We ran rev-vdW-DF2//r2SCAN+rVV10 on the removal of one surface atom as SiI(g) on mixed H/I-terminated Si(110), made from the one-H-per-top-Si-atom surface by replacing 9.6 H per nm² with I (1.25 nm² surface cell) (remark: not checked against measurements; a rebuilt layer, which a real surface needn't reach; an upper bound) and found that its removal energy (at the easiest site found, with any ligands taken from the surface) is 4.35 eV.
We ran r2SCAN+rVV10 on the removal of one surface atom as CH(g) on diamond(111) surface, 1 ML H (one per top C atom) (0.88 nm² surface cell) (remark: not checked against measurements; an upper bound) and found that its removal energy (at the easiest site found, with any ligands taken from the surface) is 11.48 eV.
We ran r2SCAN+rVV10 on the removal of one surface atom as H2O(g) on initially bare tetragonal SrTiO3(001), SrO-ended, after adsorbing 7.4 HCl per nm² (1.21 nm² cell) (remark: not checked against measurements; a rebuilt layer, which a real surface needn't reach; an upper bound) and found that its removal energy (at the easiest site found, with any ligands taken from the surface) is 1.08 eV.
We ran RPBE//r2SCAN+rVV10 on the removal of one surface atom as AsCl3(g) on pristine GaAs(110) after adsorption of 4.4 HCl/nm² (1.35 nm² surface cell) (remark: not checked against measurements; an upper bound) and found that its removal energy (at the easiest site found, with any ligands taken from the surface) is 3.59 eV.
We ran rev-vdW-DF2//r2SCAN+rVV10 on the removal of one surface atom as H2O(g) on initially uncovered monoclinic-phase ZrO2 (-111) facet following adsorption of 10.5 HBr per square nanometre (1.33 nm² surface cell) (remark: not checked against measurements; a rebuilt layer, which a real surface needn't reach; an upper bound) and found that its removal energy (at the easiest site found, with any ligands taken from the surface) is 0.53 eV.
When the removal of one surface atom as Au(g) on S/Au(100) with 0.7 S atoms nm⁻² adsorbed on the originally clean surface (1.34 nm² surface cell) is calculated with r2SCAN+rVV10 (remark: not checked against measurements; an upper bound), the removal energy (at the easiest site found, with any ligands taken from the surface) is 4.09 eV.
We ran HSE06//r2SCAN+rVV10 on the removal of one surface atom as PBr3(g) on InP (110) surface, bare before adsorption, with 16.3 × 10¹⁴ Br atoms/cm² adsorbed (1.47 nm² surface cell) (remark: not checked against measurements; a lower structure may exist; a rebuilt layer, which a real surface needn't reach; an upper bound) and found that its removal energy (at the easiest site found, with any ligands taken from the surface) is -0.63 eV.
When the removal of one surface atom as Ti(g) on reconstructed clean C54-TiSi2(001) after adsorption of 15.3 S per nm² (1.57 nm² surface cell) is calculated with RPBE//r2SCAN+rVV10 (remark: not checked against measurements; a rebuilt layer, which a real surface needn't reach; an upper bound), the removal energy (at the easiest site found, with any ligands taken from the surface) is 6.96 eV.